DFT results

## amorphous In-Ga-Zn-O (In:Ga:Zn = 4:2:3), O atom (bonded to 3 In and 1 Zn; 2.85 Å from the defect) at an O vacancy holding one H (charge -1; as H on metal; the missing O was bonded to 1 In, 1 Ga and 1 Zn; nearest metals Ga at 1.8 Å, Zn at 2.5 Å, In at 2.6 Å, Zn at 3.0 Å and In at 3.5 Å)
r2SCAN results
remark: such values missed their lab check; a learned potential made the glass; it may ionize in a larger cell; metals trap two of the electrons, and in HSE06 such forms are almost never as stable as charge +1
quadrupole coupling C_Q of ¹⁷O: -2.01 MHz
field-gradient asymmetry η: 0.50

## amorphous In-Ga-Zn-O (In:Ga:Zn = 1:4:1), O atom (bonded to 2 Ga and 1 Zn; to 3 Ga and 1 Zn without the defect; 2.68 Å from the defect) at an O vacancy (charge 0; the missing O was bonded to 1 In, 1 Ga and 1 Zn; nearest metals In at 2.3 Å, Zn at 2.3 Å, Ga at 2.6 Å, Ga at 2.6 Å and Zn at 3.2 Å)
HSE06 on r2SCAN geometries results
remark: such values missed their lab check; a learned potential made the glass; it may ionize in a larger cell; includes a lasting rearrangement of the glass
quadrupole coupling C_Q of ¹⁷O: 5.37 MHz

## amorphous Ga-Zn-O with Ga:Zn = 5:1, O atom (bonded to 2 Ga and 1 Zn; 3.30 Å from the defect) at an O vacancy (charge +2; the missing O was bonded to 3 Ga; nearest metals Ga at 2.0 Å, Ga at 2.2 Å, Ga at 2.2 Å, Ga at 3.1 Å and Ga at 3.6 Å)
HSE06 on r2SCAN geometries results
remark: such values missed their lab check; a learned potential made the glass
quadrupole coupling C_Q of ¹⁷O: 6.21 MHz

## a-Ga2O3, O atom (bonded to 3 Ga; 3.23 Å from the defect) at an O vacancy (charge +2; the missing O was bonded to 3 Ga; nearest metals Ga at 1.9 Å, Ga at 1.9 Å, Ga at 2.0 Å, Ga at 3.1 Å and Ga at 3.2 Å)
HSE06 on r2SCAN geometries results
remark: such values missed their lab check; a learned potential made the glass
quadrupole coupling C_Q of ¹⁷O: 5.80 MHz

## amorphous Ga-Zn oxide (Ga:Zn = 1:1), O atom (bonded to 2 Ga and 2 Zn; 3.96 Å from the defect) at interstitial H (charge -1; as a hydroxyl; nearest metals Zn at 2.2 Å, Zn at 2.3 Å, Zn at 2.4 Å, Zn at 2.5 Å and Zn at 2.8 Å)
LAK on r2SCAN geometries results
remark: such values missed their lab check; a learned potential made the glass; metals trap two of the electrons; includes a lasting rearrangement of the glass
quadrupole coupling C_Q of ¹⁷O: -1.82 MHz

## amorphous In-Ga-Zn-O (In:Ga:Zn = 3:2:1), O atom (bonded to 3 In and 1 Zn; 2.95 Å from the defect) at an O vacancy holding one H (charge -1; as H on metal; the missing O was bonded to 2 In, 1 Ga and 1 Zn; nearest metals Ga at 1.6 Å, In at 2.1 Å, In at 2.2 Å, Zn at 2.9 Å and Zn at 3.0 Å)
LAK on r2SCAN geometries results
remark: such values missed their lab check; a learned potential made the glass; it may ionize in a larger cell; metals trap two of the electrons, and in HSE06 such forms are almost never as stable as charge +1
quadrupole coupling C_Q of ¹⁷O: 2.44 MHz

## amorphous In-Ga-Zn-O (In:Ga:Zn = 3:1:2), O atom (bonded to 1 In, 1 Ga and 2 Zn; 3.45 Å from the defect) at an O vacancy with one H 2.3 Å away (charge -1; as H on metal; the missing O was bonded to 3 In and 1 Ga; the metals nearest to the vacant site are Ga at 1.8 Å, In at 2.1 Å, In at 2.3 Å, In at 2.7 Å and Zn at 3.0 Å)
LAK on r2SCAN geometries results
remark: such values missed their lab check; a learned potential made the glass; the structure isn't a minimum in HSE06; it may ionize in a larger cell; metals trap two of the electrons, and in HSE06 such forms are almost never as stable as charge +1
quadrupole coupling C_Q of ¹⁷O: -2.36 MHz

## amorphous In-Ga oxide (In:Ga = 3:1), O atom (bonded to 3 In and 1 Ga at 2.05 to 2.24 Å), defect-free, quenched sample 5
r2SCAN with semicore states results
remark: such values missed their lab check; a learned potential made the glass
quadrupole coupling C_Q of ¹⁷O: 1.49 MHz

## amorphous Ga-Zn-O with Ga:Zn = 2:1, O atom (bonded to 2 Ga and 2 Zn; 2.88 Å from the defect) at interstitial H (charge -1; as a hydroxyl; nearest metals Ga at 2.2 Å, Ga at 2.2 Å, Zn at 2.4 Å, Ga at 2.9 Å and Ga at 3.1 Å)
LAK on r2SCAN geometries results
remark: such values missed their lab check; a learned potential made the glass; metals trap two of the electrons
quadrupole coupling C_Q of ¹⁷O: 2.41 MHz

## amorphous In-Zn-O with In:Zn = 5:1, O atom (bonded to 3 In; 2.69 Å from the defect) at two interstitial H from a split H2 (charge 0; as one H on metal and a hydroxyl; the metals nearest to either H are In at 1.8 Å, Zn at 2.3 Å, In at 2.6 Å, In at 2.8 Å and In at 3.2 Å)
HSE06 on r2SCAN geometries results
remark: such values missed their lab check; a learned potential made the glass
quadrupole coupling C_Q of ¹⁷O: 3.13 MHz

## amorphous In-Zn-O with In:Zn = 2:1, O atom (bonded to 3 In and 1 Zn; 3.23 Å from the defect) at an O vacancy holding two H (charge +2; as one H on metal and a hydroxyl; the missing O was bonded to 4 In; nearest metals In at 2.1 Å, In at 2.3 Å, In at 2.3 Å, In at 2.7 Å and Zn at 3.7 Å)
r2SCAN results
remark: such values missed their lab check; a learned potential made the glass
quadrupole coupling C_Q of ¹⁷O: 2.94 MHz
field-gradient asymmetry η: 0.79

## amorphous In-Ga-O with In:Ga = 1:1, O atom (bonded to 1 In and 2 Ga; 3.05 Å from the defect) at interstitial H (charge -1; as a hydroxyl; nearest metals Ga at 2.6 Å, In at 2.7 Å, In at 2.9 Å, In at 2.9 Å and Ga at 2.9 Å)
LAK on r2SCAN geometries results
remark: such values missed their lab check; a learned potential made the glass; metals trap two of the electrons, and in HSE06 such forms are almost never as stable as charge +1
quadrupole coupling C_Q of ¹⁷O: 4.50 MHz